Calculated properties

When cubic RbCdF3 (space group Pm-3m) is calculated with GGA-PBEsol, the lattice constant a is 4.422 Å, the crystallographic density D_x is 4.895 g/cm^3, the average nearest-neighbor distance ⟨d_NN⟩ is 2.394 Å, the shortest Rb–X distance (X in the first shell) is 3.127 Å and the longest Rb–neighbour distance in the first coordination sphere is 3.127 Å. In the lab, RbCdF3 (Pm-3m) shows a = 4.399 Å (cubic perovskite) and a density of 4.971 g/cm³ (perovskite (cubic), 298 K, X-ray).

When VHf2NbO8 (space group Cmm2) is calculated with GGA-PBE, the maximum site-projected spin moment is 1.651 Bohr magnetons.